DFT results

crystal  space group  case  method  remark  result
tetragonal Ge<sub>2</sub>PdSrZn  I-4m2, no. 119  (100) slab, 6.4 Å slab  DFT (LDA)  doubtful: it includes the strain energy of another functional's geometry  surface energy 1.16 J/m²
orthorhombic BeS<sub>2</sub>Se<sub>2</sub>Zn<sub>3</sub>  Cmm2, no. 35  -  PET-MAD-S 1.6 (machine-learned potential)  -  E<sub>f</sub> -0.96 eV atom⁻¹
HfSbTe4  C2/m  sheet, 1 layer  rVV10  -  vacuum work function 5.42 eV
Chevrel-phase BiMo<sub>6</sub>Se<sub>8</sub>  -  neutral Se-site vacancy (3-fold site), 30-atom supercell  DFT-r2SCAN  -  density of states within about 0.4 eV of the Fermi energy 0.388 states/eV per atom
orthorhombic N<sub>4</sub>Sc<sub>3</sub>Ti  Cmmm, no. 65  neutral Ti on the Sc site (site 1 of 2), 32 atoms per supercell, pure elements as reference  MACE-MPA-0 (machine-learned potential)  -  formation energy E<sub>f</sub> 0.63 eV
Y3O  R-3c  Cl substituting for O, 1 in 8  DFT-PBEsol  -  density of states within about 0.4 eV of the Fermi energy 1.069 states/eV per atom
tetragonal N<sub>5</sub>Ti<sub>2</sub>VZr<sub>2</sub>  I4mm, no. 107  -  DFT-PBEsol  -  mean atomic volume 10.3 Å^3/atom
WCl3Br  Immm  neutral Cl-on-Br antisite, 30-atom cell  HSE06+D3(BJ)  doubtful  theoretical largest E<sub>g</sub> near the Fermi energy 1.106 eV
Na3Ba3SbBi2  P31m  neutral Bi interstitial, 27-atom cell  DFT-HSE06  -  theoretical gap between the highest occupied and lowest unoccupied levels 0.195 eV; largest atomic spin magnetic moment 0.163 μB
orthorhombic Ag<sub>2</sub>Cu<sub>3</sub>NiSn<sub>2</sub>  Pmm2, no. 25  neutral Cu on the Sn site (site 1 of 2), 32-atom supercell  BLYP  -  density of states within about 0.4 eV of the Fermi energy 0.386 states/eV per atom
monoclinic MgNa<sub>6</sub>Sn<sub>2</sub>  C2/m, no. 12  -  DFT-r2SCAN  -  mean atomic volume 29.7 Å^3/atom
Ba2LaRuO6  P-1  Hf substituting for La, 1 in 4  B1WC  not the ground state  theoretical largest E<sub>g</sub> near the Fermi energy 1.113 eV; theoretical gap between the highest occupied and lowest unoccupied levels 0.000 eV; total spin magnetic moment of the cell 11 μB; largest atomic spin magnetic moment 2.014 μB
hexagonal PTeY<sub>2</sub>  P6<sub>3</sub>/mmc, no. 194  Dy incorporated on the Y sublattice, sublattice concentration 1/16  DFT-PBEsol  -  substitution energy 0.03 eV
BaSrCrNbO6  F-43m  -  DFT-HSE06  not the ground state  net magnetic moment μ 0.30 μ_B/atom
LaCu4In  F-43m  neutral Cu vacancy, 24-atom cell, from the pure elements  mBEEF  doubtful: it includes the strain energy of another functional's geometry  formation energy E<sub>f</sub> 0.88 eV
trigonal AlBGaP<sub>3</sub>  P3m1, no. 156  neutral B on the Ga site, 54 atoms per supercell, pure elements as reference  DFT-HSE06  -  formation energy E<sub>f</sub> 0.38 eV